DFT results

When Cu(111) on TeO2(100) (paratellurite structure) is calculated with r²SCAN+rVV10, the interlayer distance at the interface is 2.06 Å.
When the interface between Au(001) and Si2N2O(010) is calculated with r²SCAN+rVV10, the interlayer distance at the interface is 1.94 Å.
We ran r²SCAN+rVV10 on the interface between Pd(111) and NaTaO3(120) and found that its interlayer distance at the interface is 1.70 Å.
When the interface between Ni(001) and rock salt-type TaN(110) is calculated with r²SCAN+rVV10, the interlayer distance at the interface is 1.94 Å.